TiMoN (space group P4/nmm), (100)-oriented surface, 4.6 Å thick film by MS1 -> density of states N(E) averaged over approximately EF ± 0.2 eV 0.846 states/eV per atom
ScAsTe (space group P4/nmm) by PBEsol -> density of states N(E) averaged over approximately EF ± 0.2 eV 0.352 states/eV per atom, Hill-averaged shear modulus GH 44.04 GPa, isotropic Young's modulus in the Voigt–Reuss–Hill (VRH) scheme 111.7 GPa, elastic constant C11 145.7 GPa, elastic constant C12 70.48 GPa, elastic constant C13 44.38 GPa
AuAl (space group P6_3/mcm), (0001)-oriented surface, 7.1 Å thick film by HSEsol (remark: doubtful) -> density of states N(E) averaged over approximately EF ± 0.2 eV 0.301 states/eV per atom
Hf2Ni4ZnIn, (10-10) film, about 7 Å thick, with Co for the outermost Ni by PBEsol -> density of states N(E) averaged over approximately EF ± 0.2 eV 0.741 states/eV per atom